Simulation summary

r2SCAN gives Ca2Ag7Al12 [P-6, #174] a wavelength of the dip in R(λ) of 700 nm and a reflectivity at the dip of 64 %. r2SCAN+rVV10 predicts that the 121Sb Mössbauer resonance in BaCa2SbAs [P4mm, #99] has a Sb isomer shift relative to InSb of 1.30 mm/s, a quadrupolar coupling constant at the Sb nucleus of 0.05 mm/s, a principal EFG component V_zz at the Sb site of -0.103 ×10²¹ V/m² and an EFG asymmetry parameter η at the Sb site of 0.00.